{"compound": "monoclinic Ge3 Si7 V1 W4", "space_group": "#8", "system": "-2.4% biaxial strain parallel to (100)", "method": "PBEsol", "density of states within about 0.4 eV of the Fermi level [states/eV per atom]": 0.235, "energy relative to the unstrained cell [meV/atom]": 27.62, "mean in-plane stress, positive in tension [GPa]": -14.14}
{"compound": "hexagonal Mo2 S8 Ta1 W1", "space_group": "#187", "method": "PBE+D3(BJ)", "remark": "doubtful", "density of states within about 0.4 eV of the Fermi level [states/eV per atom]": 0.173}
{"compound": "rhombohedral C8 Si7 Ta1", "space_group": "#160", "method": "LAK", "density of states within about 0.4 eV of the Fermi level [states/eV per atom]": 0.122}
{"compound": "orthorhombic O8 Ti3 V1", "space_group": "#71", "method": "PBEsol", "remark": "doubtful", "density of states within about 0.4 eV of the Fermi level [states/eV per atom]": 0.280, "spin polarisation near the Fermi level [%]": 86.82}
{"compound": "monoclinic Nb1 O4 Ta1", "space_group": "#14", "system": "-1.5% biaxial strain parallel to (010)", "method": "TPSS", "density of states within about 0.4 eV of the Fermi level [states/eV per atom]": 0.393}
{"compound": "tetragonal As2 Cd1 Fe1 Na2", "space_group": "#115", "system": "ferromagnetic (110) planes stacked antiferromagnetically", "method": "PBE", "remark": "doubtful", "density of states within about 0.4 eV of the Fermi level [states/eV per atom]": 0.592}
{"compound": "tetragonal Cu1 Ga8 Y2", "space_group": "#123", "system": "uniaxially strained by +0.5% along [100]", "method": "r2SCAN", "density of states within about 0.4 eV of the Fermi level [states/eV per atom]": 0.350, "energy relative to the unstrained cell [meV/atom]": 0.159, "uniaxial stress, positive in tension [GPa]": 0.503}
{"compound": "trigonal C2 Si1 Ta1", "space_group": "#156", "system": "at p = 6 GPa", "method": "RPBE", "density of states within about 0.4 eV of the Fermi level [states/eV per atom]": 0.299}
{"compound": "cubic WS2 (tungsten disulphide)", "space_group": "#205", "measured": "WS2 (P63/mmc): Young's modulus 302.4 GPa (monolayer)", "method": "vdW-DF-cx", "density of states within about 0.4 eV of the Fermi level [states/eV per atom]": 1.014, "shear modulus (Hill average) [GPa]": 60.25, "Young's modulus (Hill average) [GPa]": 160.9, "energy relative to the R3m structure [meV/atom]": 643.2, "Poisson's ratio (Hill average)": 0.336, "longitudinal speed of sound in a polycrystal [km/s]": 5.487}
{"compound": "trigonal Pt3 S1 Se7 Sn1", "space_group": "#156", "system": "+1.6% biaxial strain parallel to (0001)", "method": "PBE", "density of states within about 0.4 eV of the Fermi level [states/eV per atom]": 0.222}
{"compound": "trigonal Ge3 Ni4 Pt3 Si1", "space_group": "#156", "system": "-0.8% biaxial strain parallel to (0001)", "method": "r2SCAN+rVV10", "density of states within about 0.4 eV of the Fermi level [states/eV per atom]": 0.410}
{"compound": "monoclinic Co1 Ni6 Pt1 Si8", "space_group": "#6", "method": "optB86b-vdW", "density of states within about 0.4 eV of the Fermi level [states/eV per atom]": 0.279}